First-principles data

We ran transition-state theory on ωB97M-V//PBE0-D3(BJ) on the gas-phase reaction As(OMe)3 + NH3 → As(NH2)(OMe)2 + MeOH (remark: not checked against measurements; the barrier from the reactants' complex may be much higher) and found that its log10 of the rate per molecule in s⁻¹ under 100 Pa of the co-reactant (200 °C) is -12.9, its log10 of the rate per molecule in s⁻¹ under 100 Pa of the co-reactant (300 °C) is -10.3 and its log10 of the rate per molecule in s⁻¹ under 100 Pa of the co-reactant (400 °C) is -8.4.

When the isolated neutral Na–Bi diatomic system (pair energy minus the sum of the isolated-atom energies, lowest state found) is calculated with scalar-relativistic Hartree-Fock (remark: not checked against measurements; lacks spin-orbit coupling, which matters here), the interaction energy (1.5 Å apart) is 18.48 eV, the interaction energy (1.6 Å apart) is 13.44 eV, the interaction energy (1.8 Å apart) is 7.308 eV, the interaction energy (2 Å apart) is 4.012 eV, the interaction energy (2.2 Å apart) is 2.052 eV and the interaction energy (2.4 Å apart) is 0.844 eV.

We ran ωB97X-D3(BJ) on gaseous C4F10 (name: decafluorobutane) and found that its shortest C-F bond length is 1.335 Å, its longest C-F bond length is 1.346 Å and its C-C bond length is 1.563 Å.

When a single Cu atom adsorbed on TiN(111) with a complete O overlayer at the bulk-continuation N sites is calculated with rev-vdW-DF2 (remark: the same calculation in r2SCAN+rVV10 missed its lab check on metal adatoms; an idealized termination), the adsorption energy from the free atom (negative if bound) is -1.688 eV.

We ran rev-vdW-DF2 on Ir_Ni in NiSi(111) (Ni/Si-terminated, site depth 4.0 Å) (unit cell with b < a < c) (remark: this method missed its lab check on pure metals) and found that its substitution energy (Ir taken from solid Ir, Ni returned to ferromagnetic solid Ni) is -0.26 eV.

When Mg_6 cluster on Si(111):H with each top-layer Si atom bonded to one H (most favorable adsorption geometry found, cluster unreacted with the surface) is calculated with PBEsol (remark: the same calculation in r2SCAN+rVV10 missed its lab check; a larger cell may hold a lower, longer shape; rests on an intact structure that is metastable against reacting with the surface), the energy to detach one atom as an isolated adatom is 0.89 eV and the energy to split into adsorbed clusters of 4 and 2 atoms is 1.15 eV.

When the gas-phase dissociative ionization e⁻ + GeMe2(iPr) → GeMe2⁺ + iPr + 2 e⁻ is calculated with ωB97M-V//ωB97X-D3(BJ) (remark: not checked against measurements), the thermochemical threshold energy at 0 K is 9.54 eV.

We ran r2SCAN on magnesium interstitial in amorphous Ru50Ta50 (largest interstitial voids as initial sites, relaxed, arithmetic mean over sites) (remark: this method missed its lab check; a learned potential made the glass; other atoms move most in some hops; single hops understate the barrier to diffusion) and found that its barrier of the easiest single hop is 1.66 eV.

When the reaction OH* + BuSH → SBu* + H2O (BuSH = butanethiol) on hydroxylated rutile SnO2(110), with 4.7 terminal OH and 4.7 bridging OH per nm² (cell footprint 1.29 nm²) is calculated with r2SCAN+rVV10 (remark: sensitive to the slab's thickness), the H-O distance at the transition state (a bond that the reaction forms) is 1.02 Å, the Sn-S distance at the transition state (a bond that the reaction forms) is 3.11 Å, the S-H distance at the transition state (a bond that the reaction breaks) is 1.90 Å, the Sn-O distance at the transition state (a bond that the reaction breaks) is 2.51 Å, the lower bound on the transition state's imaginary frequency is 115 cm-1 and the zero-point correction to the transition-state energy (relative to the separated reactants) is 0.08 eV.

When the reaction Ru(tmm)(CO)3 → Ru(tmm)(CO)2* + CO* (Ru(tmm)(CO)3 = tricarbonyl(trimethylenemethane)ruthenium) at a full inhibitor layer of diethyl sulfide (bound by Et2S → C4H9S* + ½ H2; 2.7 per nm²), less one molecule per cell, on clean Cu(111) (cell footprint 1.48 nm²) is calculated with rev-vdW-DF2//r2SCAN+rVV10 (remark: not checked against measurements; the inhibitors move aside, over an unknown barrier), the transition-state energy (relative to the separated reactants) is 0.18 eV, the activation barrier (from the adsorbed state) is 0.40 eV, the shift of the transition-state energy by the inhibitor (inhibited less uninhibited surface, each at its best site) is 0.24 eV and the reaction energy (from the separated reactants to the adsorbed products) is -0.52 eV.

We ran harmonic transition-state theory on RPBE//rev-vdW-DF2 on the reaction CCC* → C2* + C* on Si-terminated Mo5Si3(110) (remark: the saddle has no imaginary mode on a rigid slab) and found that its log10 of the forward rate constant in s⁻¹ (200 °C) is -8.0, its log10 of the forward rate constant in s⁻¹ (300 °C) is -4.4, its log10 of the forward rate constant in s⁻¹ (400 °C) is -1.8 and its log10 of the backward rate constant in s⁻¹ (300 °C, per site at unit coverages) is 7.5.

When the surface reaction CH2CH(CH)O_ads → CH2CHO_ads + CH_ads over Ir(111) is calculated with RPBE//rev-vdW-DF2, the activation barrier from the adsorbed reactant is 0.43 eV.

When a Zn atom (bonded to 5 O; 3.63 Å from the defect) at interstitial H (charge +1; as a hydroxyl; nearest metals Zn at 2.4 Å, Zn at 2.5 Å, Zn at 2.7 Å, Ga at 2.9 Å and In at 2.9 Å) in a-In–Ga–Zn–O with cation ratio In:Ga:Zn = 1:3:6 is calculated with r2SCAN (remark: not checked against measurements; a learned potential made the glass; without the cell's charged background, about 0.2 eV higher per unit of positive charge; with the core hole its sign may differ), the initial-state Zn 1s binding-energy shift (relative to its element's mean in the defect-free film) is 0.12 eV and the initial-state Zn 1s binding-energy shift (relative to the same atom without the defect) is 0.02 eV.

When a free-standing (11-20) nanofilm (thickness 0.41 nm) of hexagonal elemental ruthenium (space group No. 194) (number of atomic layers N = 3) is calculated with r2SCAN (remark: magnetic here, unlike the bulk, perhaps spuriously; functionals differ widely on its moments), the largest atomic magnetic moment is 0.33 μB, the lowest atomic magnetic moment (negative if opposed to the largest) is -0.33 μB and the net sum of the atomic magnetic moments (per 6-atom cell) is 0.00 μB.

We ran RPBE on rescaled r2SCAN geometries on interstitial H in tetragonal copper dialuminide (space group No. 140) (energetically most favorable site, gaseous H2 as the H reservoir) (remark: not checked against measurements) and found that its solution energy (without zero-point energy) is 0.46 eV and its solution energy (with zero-point energy from r2SCAN) is 0.51 eV.

We ran ωB97M-V//ωB97X-D3(BJ) on electron-impact ion-pair formation from gas-phase Ir(O2CH) giving Ir⁺ + O2CH⁻ (remark: not checked against measurements; a ground state's spin is unsure) and found that its thermochemical threshold energy at 0 K is 8.68 eV.

When the reaction NH2(surface) + 1/2 Cl2(g) → Cl(surface) + 1/2 N2(g) + H2(g) on β-Si3N4(0001) with 6.0 NH2 and 6.0 NH per nm², after replacing 6.0 NH2 per nm² by Cl (simulation cell with a 1.50 nm² cross-section parallel to the surface) is calculated with rev-vdW-DF2//r2SCAN+rVV10 (remark: not checked against measurements), the mean reaction energy (from zero up to this coverage) is -0.36 eV.

When a single H atom trapped in an O vacancy in low-density amorphous InGaZnO4 (4.75 g cm⁻³) (defect charge -1, H bridging Ga and Zn at 1.57 and 2.08 Å respectively, H to nearest O 2.43 Å) is calculated with r2SCAN (remark: a learned potential made the glass; this method's wavenumbers just missed their lab check), the highest harmonic wavenumber of H is 1827 cm-1 and the Bader charge of H is -0.42 e.

When interstitial F in wurtzite gallium mononitride (space group No. 186) (-1 charge state, excluding phonon scattering by free carriers, isotropic average) is calculated with PBEsol (partly with r2SCAN force constants) + T-matrix and Boltzmann transport (remark: the same calculation in r2SCAN missed its lab check on dopants that give free carriers; the defect's scattering is probably a little low), the lattice thermal conductivity at 300 K (1e17 defects/cm³) is 224 W/(m K), the lattice thermal conductivity at 300 K (1e18 defects/cm³) is 223 W/(m K), the lattice thermal conductivity at 300 K (1e19 defects/cm³) is 212 W/(m K), the lattice thermal conductivity at 300 K (1e20 defects/cm³) is 154 W/(m K) and the lattice thermal conductivity at 300 K (1e21 defects/cm³) is 64.9 W/(m K).

When a complex of F incorporated on the O sublattice and interstitial H in monoclinic hafnium zirconate (space group No. 7) (polar orthorhombic phase, Hf and Zr in alternate (001) planes, charge +1, spin 1/2, on the O site with 1 Hf and 2 Zr at a mean 2.11 Å, about C1 symmetry, nucleus: O with 2 Hf at 2.14 to 2.18 Å and 2 Zr at 2.14 to 2.18 Å, 2.18 Å from the atom with the most spin) is calculated with r2SCAN on HSE06 geometries (remark: this charge is never the stable one; in a test radical the isotropic part was over 25% off the all-electron value), the isotropic ¹⁷O hyperfine coupling a is -8.25 MHz and the axial ¹⁷O hyperfine coupling b (A∥ = a + 2b) is -6.64 MHz.

When the dissociative (e,2e) reaction of gas-phase RuClBr3 leading to neutral RuClBr2 and the Br⁺ ion is calculated with ωB97M-V//ωB97X-D3(BJ) (remark: not checked against measurements), the thermochemical threshold energy at 0 K is 13.55 eV.

We ran r2SCAN+rVV10 on (1,3-cyclohexadiene)(p-cymene)ruthenium adsorbed on amorphous SiO2 surface with an OH density of 4.1 nm⁻² (cell footprint 1.45 nm²) (remark: one patch of a glass that a learned potential made; the slab has a lower form) and found that its shortest distance from the molecule's Ru to the surface's H is 2.72 Å, its elongation of the molecule's most stretched Ru-C bond on adsorption is 3 % and its net Bader charge of the adsorbed molecule is 0.10 e.

We ran HSE06 on r2SCAN geometries on an O vacancy holding one H (charge 0; as H on metal; the missing O was bonded to 1 In and 2 Ga; nearest metals Ga at 1.9 Å, In at 2.1 Å, Ga at 2.1 Å, Ga at 3.1 Å and Ga at 3.6 Å) in a-InGaO (In:Ga = 1:5) (remark: not checked against measurements; a learned potential made the glass; this form is never the stable one in HSE06) and found that its standard deviation of the whole ESR pattern from In, Ga and H hyperfine splittings is 197.9 mT, its standard deviation of the whole ESR pattern from In, Ga and H hyperfine splittings (without the nucleus that adds most) is 91.4 mT and its participation ratio of the spin (as a share of a cell of about 180 atoms) is 0.037.

When tetrakis(dimethylamido)hafnium adsorbed on a full inhibitor layer of trimethoxy(propyl)silane (bound by Si(nPr)(OMe)3 + H* → SiC5H13O2* + CH4O; 2.3 per nm²), less one molecule per cell, on hydroxylated monoclinic ZrO2(-111), with 4.5 bridging OH per nm² (1.33 nm² cell) is calculated with optB88-vdW//r2SCAN+rVV10 (remark: not checked against measurements), the molecular adsorption energy (negative if bound) is -2.18 eV.

We ran ωB97M-V/SMD//B3LYP-D4 on the aqueous cleavage of the Si-N bond of Si(NH2)2-NH in the ring Si(NH2)2NH(SiH2NH)2 (a cluster model of silicon nitride) by HF with H3O⁺ (associative mechanism, 3 additional explicit waters, preformed etchant complex at 1 mol/L) (remark: this method missed its lab check) and found that its electronic energy of the third intermediate relative to the separated reactants (adduct) is -178.9 kJ/mol, its electronic energy of the fourth transition state relative to the separated reactants (2 H transfers) is -138.3 kJ/mol, its electronic energy of the fourth intermediate relative to the separated reactants (adduct) is -225.0 kJ/mol, its electronic energy of the fifth transition state relative to the separated reactants (Si-N breaks) is -199.9 kJ/mol and its electronic energy of the product complex relative to the separated reactants is -272.4 kJ/mol.

We ran RPBE + defect scattering theory on interstitial C in CoSi (space group P213) (remark: not checked against measurements; only the initial slope, as a whole at.% may add far less; may not be converged with the cell's size) and found that its residual resistivity in the dilute limit is 343 μΩ cm per at.%.

We ran r2SCAN ΔSCF on r2SCAN+rVV10 geometries on a Zr atom (bonded to 3 N and 5 C, and to 2 O of the surface) of intact adsorbed ZrCp(NMe2)3 on (110) surface of molybdenum with a 2×1 superstructure of oxygen in threefold hollows at half-monolayer coverage (coverage 0.89 × 10¹⁴ cm⁻²) (remark: not checked against measurements; at best metastable, as a reacted form is lower; less sure for a transition metal in a compound) and found that its core-level Zr 3d5/2 binding-energy shift (relative to Zr bonded to 3 N and 5 C in gaseous ZrCp(NMe2)3, after adding the adsorbate-free surface's work function) is 0.64 eV, its initial-state part of the Zr 3d5/2 shift (relative to Zr bonded to 3 N and 5 C in gaseous ZrCp(NMe2)3, after adding the adsorbate-free surface's work function) is 3.02 eV and its final-state (screening) part of the Zr 3d5/2 shift (relative to Zr bonded to 3 N and 5 C in gaseous ZrCp(NMe2)3, after adding the adsorbate-free surface's work function) is -2.38 eV.

We ran transition-state theory on rev-vdW-DF2//r2SCAN+rVV10 on (cyclopentadienyl)tris(dimethylamido)hafnium adsorbed on a full inhibitor layer of butanethiol (bound by BuSH → C4H9* + S* + ½ H2; 2.7 per nm²) on clean W(110) (cell footprint 1.48 nm²) (remark: not checked against measurements; with estimated vibrations) and found that its Arrhenius activation energy of molecular desorption (250 °C) is 0.70 eV, its log10 of the rate constant of molecular desorption in s⁻¹ (150 °C) is 10.8 and its log10 of the rate constant of molecular desorption in s⁻¹ (250 °C) is 12.4.

When the reaction Ti(N(CH3)2)2Cl2(g) + 5/2 [AlI3]2(g) + 13/2 H2(g) → Al3Ti(s) + 2 AlCl(g) + 2 CH3NCH2(g) + 15 HI(g) is calculated with optB88-vdW//rev-vdW-DF2 (remark: this method missed its lab check, putting depositions too far uphill), the electronic reaction energy is 22.50 eV, the reaction free energy with each gas at 1 bar (200 °C) is 15.22 eV, the reaction free energy with each gas at 1 bar (300 °C) is 13.91 eV and the reaction free energy with each gas at 1 bar (400 °C) is 12.61 eV.

We ran HSE06 on Ti incorporated on the Ga sublattice in cubic gallium monophosphide (minimum-energy configuration at every charge state) (remark: not checked against measurements) and found that its relaxation volume (charge +1, Fermi level at the valence band top) is 5.4 Å³, its relaxation volume (charge +1, Fermi level at the conduction band bottom) is 2.2 Å³, its slope of the formation energy with tensile biaxial strain in the (001) plane (charge +1, Fermi level at the valence band top) is -34 meV/% and its slope of the formation energy with tensile strain under uniaxial stress along [110] (charge +1, Fermi level at the valence band top) is -16 meV/%.

We ran ωB97M-V//ωB97X-D3(BJ) on the dissociative (e,2e) reaction of gas-phase CBr3I leading to neutral CBr2I and the Br⁺ ion and found that its thermochemical threshold energy at 0 K is 13.91 eV.

We ran scalar-relativistic Hartree-Fock on the isolated neutral Mn–Nb diatomic system (pair energy minus the sum of the isolated-atom energies, lowest state found) (remark: not checked against measurements) and found that its interaction energy (0.6 Å apart) is 950.1 eV, its interaction energy (0.7 Å apart) is 533.3 eV, its interaction energy (0.8 Å apart) is 296.6 eV, its interaction energy (0.9 Å apart) is 171.0 eV, its interaction energy (1 Å apart) is 102.2 eV and its interaction energy (1.1 Å apart) is 63.12 eV.